| Crystal | Space group | Case | Method | Result |
|---|---|---|---|---|
| system of composition (HF)2(HCl)2(HBr) | - | - | counterpoise-corrected MP2/CBS with CCSD(T) correction for pairs | percentage of the interaction energy beyond two-body terms 37.8 %; BE of the weakest-bound monomer 28.3 kJ mol⁻¹ |
| Ti5Sn3H8 | P4/mmm | - | r²SCAN | magnetization M 0.0 μ_B/atom |
| La2GdYO6 | Pm | - | r²SCAN | ΔH_f -3.7 eV/atom |
| BH3Na | C2/m | - | PBE0 | ΔH_f -0.3 eV/atom |
| Cl3TlZn | Pnma | - | r2SCAN+rVV10 | cell volume per atom 24 A^3/atom |
| LaSbZr | I4/mmm | - | r2SCAN+rVV10 | ΔH_f -1.0 eV/atom |
| ClF3Th | Pnma | - | r2SCAN+rVV10 | ΔH_f -4.0 eV/atom |
| GaIrY | Pnma | (210)-oriented surface | learned potential, on a structure that it relaxed and DFT didn't | ΔE_ads of C* (MLFF energy, MLFF-optimised geometry) 2.63 eV; ΔE_ads of O* (MLFF energy, MLFF-optimised geometry) -1.13 eV; adsorption energy of C relative to that of O from a machine-learned potential (structures relaxed with the same potential) 3.76 eV |